{"formula": "antipolar orthorhombic (Pbca) ZrO2 with Cd on 6.25% of the cation sites and compensating vacancies on 3.12% of the O sites", "case": "stress-free, one quasi-random Zr30Cd2O62 cell", "xc": "r2SCAN+rVV10", "average effective coordination number of Cd": 5.4, "mean bond length around Cd [angstrom]": 2.276, "average effective coordination number of Zr": 6.7, "mean bond length around Zr [angstrom]": 2.142, "average effective coordination number of O": 3.4, "mean bond length around O [angstrom]": 2.145}
{"formula": "O-deficient, Cd-doped monoclinic Hf0.5Zr0.5O2 (P21/c), 3.12% of cation sites holding Cd and 1.56% of O sites empty for charge neutrality", "case": "σ = 0, single SQS configuration, Zr16Hf15CdO63", "xc": "r2SCAN+rVV10", "average effective coordination number of Cd": 5.6, "mean bond length around Cd [angstrom]": 2.253, "average effective coordination number of Hf": 6.7, "mean bond length around Hf [angstrom]": 2.124, "average effective coordination number of Zr": 6.6, "mean bond length around Zr [angstrom]": 2.138}
{"formula": "polar o-Hf0.5Zr0.5O2 with 6.25% of the cations replaced by Cd and 3.12% of the O sites left vacant as compensation", "case": "σ = 0, single SQS configuration, Hf15Zr15Cd2O62", "xc": "r2SCAN+rVV10", "average effective coordination number of Cd": 5.5, "mean bond length around Cd [angstrom]": 2.277, "average effective coordination number of Hf": 6.6, "mean bond length around Hf [angstrom]": 2.125, "average effective coordination number of Zr": 6.5, "mean bond length around Zr [angstrom]": 2.140}
{"formula": "HfO2 + 6.25 at.% Cd (cation basis), orthorhombic Pbca, antipolar, with 3.12% of O sites empty to balance the dopant charge", "case": "σ = 0, single SQS configuration, Hf30Cd2O62", "xc": "r2SCAN+rVV10", "average effective coordination number of Cd": 5.3, "mean bond length around Cd [angstrom]": 2.270, "average effective coordination number of Hf": 6.7, "mean bond length around Hf [angstrom]": 2.127, "average effective coordination number of O": 3.4, "mean bond length around O [angstrom]": 2.129}
{"formula": "tetragonal (P42/nmc) phase of Hf0.5Zr0.5O2 doped with Cd on 9.38% of cation sites, with 4.69% of the O sites vacant for charge compensation", "case": "σ = 0, single SQS configuration, Zr15Hf14Cd3O61", "xc": "r2SCAN+rVV10", "remark": "the tetragonal cell is distorted, and is tetragonal only on average", "average effective coordination number of Cd": 6.3, "mean bond length around Cd [angstrom]": 2.322, "average effective coordination number of Hf": 6.7, "mean bond length around Hf [angstrom]": 2.135, "average effective coordination number of Zr": 6.7, "mean bond length around Zr [angstrom]": 2.147}
{"formula": "tetragonal (P42/nmc) phase of ZrO2 doped with Cd on 9.38% of cation sites, with 4.69% of the O sites vacant for charge compensation", "case": "σ = 0, single SQS configuration, Zr29Cd3O61", "xc": "r2SCAN+rVV10", "remark": "the tetragonal cell is distorted, and is tetragonal only on average", "average effective coordination number of Cd": 6.3, "mean bond length around Cd [angstrom]": 2.314, "average effective coordination number of Zr": 6.8, "mean bond length around Zr [angstrom]": 2.152, "average effective coordination number of O": 3.5, "mean bond length around O [angstrom]": 2.162}